Computed values

| Compound | Symmetry | Case | Theory | Remark | Energy of substitution [eV] |
|---|---|---|---|---|---|
| Ag5Cu | Amm2 | Pt substituting for Cu, 1 in 6 | LDA | doubtful: it includes the strain energy of another functional's geometry | -0.43 |